| Formula | Case | Method | Remark | Result |
|---|---|---|---|---|
| OH-terminated α-quartz SiO2(0001) (geminal silanols, 9.7 OH/nm²) | etch step (*O)2SiF2 + Cl2(g) → (*O)SiClF2 + *OCl (Cl2 breaking the Si-O back bond), periodic slab with a lateral area of 1.44 nm² | HSE06-D3(BJ)//r2SCAN+rVV10 with a CCSD(T) cluster correction | r2SCAN+rVV10 missed its lab check on barriers; a lower path may exist | E(TS) − E(adsorbed reactants) 3.41 eV; saddle-point energy relative to the separated-reactant asymptote 3.09 eV; effective activation energy Ea,eff (greatest rise from any state to any later state) 3.41 eV |
| Si(100)(2×1)-F, one F atop each dimer atom | etch step (*Si)SiF3 → *SiF + SiF2(g) (SiF2 leaving; once the site has reacted with 2 F2), lateral cell area of 1.18 nm² | RPBE//r2SCAN+rVV10 | r2SCAN+rVV10 missed its lab check on barriers | forward activation energy 1.88 eV; reverse barrier from the adsorbed products 0.28 eV; overall energy barrier, desorption included (largest energy rise from any state to any later state) 1.92 eV |